First-principles data

Calculations on the reaction Mo((CH3)3CN)2Cl2(g) + chd(g) → Mo(s) + C6H6(g) + 2 CH3C(CH3)NH(g) + C2H4(g) + 2 HCl(g) (chd: 1,3-cyclohexadiene) with ωB97M(2) with measured sublimation enthalpies (remark: the same calculation in ωB97M-V missed its lab check) yield a reaction enthalpy at 298 K of 2.36 eV.